Calculated properties

Compound & Symmetry & System & Method & Remark & E_surf [J m-2] & experiment \\
\hline
AgCuS2 & P21/c & (010) surface, 7.0 Å film & PBEsol+D3(BJ) & doubtful: it includes the strain energy of another functional's geometry & 1.0 & - \\
(110) TaTiRu2 surface & P4/mmm, #123 & 6.5 Å slab & PET-OMat-S (machine-learned potential) & - & 2.3 & - \\
low quartz (silicon dioxide) & - & (0001) slab, 11.0 Å slab & PBEsol+D3(BJ) & doubtful: it includes the strain energy of another functional's geometry & 2.4 & SiO2 (quartz, P3121): mean surface energy 0.78 J/m² (powder) \\
(010) ordered Hf0.5Zr0.5O2 surface & Pc, #7 & 5.0 Å slab & DFT-LDA & doubtful: it includes the strain energy of another functional's geometry & 2.0 & - \\